Calculated properties

| Formula | Symmetry | Functional | Remark | Energy of mixing from BaGa2SiSe6 and BaAl2SiSe6 in the P1 structure [meV/atom] |
|---|---|---|---|---|
| BaAlGaSiSe$_6$ | P1, triclinic | HSE06 hybrid DFT | doubtful: it includes the strain energy of another functional's geometry | 0.924 |